Q: What does r²SCAN give for Fe4LiNa3O12 (space group R3)?
A: The computed E_g is 1.23 eV.

Task: estimate the r²SCAN result for ordered Sc0.2Ga0.8N (space group Cmc21).
Answer: ΔE_f -0.88 eV atom⁻¹